DFT results

Ag3FeV2O8 (11-4) surface [C2/c], terminated by O over O and O, from the bulk band edges by HSE06 → valence band maximum below the vacuum level 7.63 eV